According to hybrid DFT (HSE06), a Si dangling bond (backed by three Si) near the interface of HfO2 on Si(001) (0.7 Å into the Si from interface 2, the lower (001) face of Si against HfO2, total charge 0, reaction: Si-H + H2O → Si-OH + H2) (remark: one path at one site in one model; an end point may not be fully relaxed; more than one step, with one saddle converged; not checked against measurements) has a TS energy vs. isolated neutral passivated site + H₂O(g) of 0.28 eV.

At the hybrid DFT (HSE06) level, a Ga dangling bond (backed by three N) near the interface of SiO2 on the polar faces of Al0.25Ga0.75N (0.6 Å into the Al0.25Ga0.75N from interface 1, the metal face, (0001), of Al0.25Ga0.75N against SiO2, total charge 0, reaction: among the atoms of Ga-Cl + H2O, a step that breaks Al-Cl and forms Al-O) (remark: one path at one site in one model; a more direct path may be much lower; not checked against measurements) shows a TS energy vs. isolated neutral passivated site + H₂O(g) of 0.53 eV.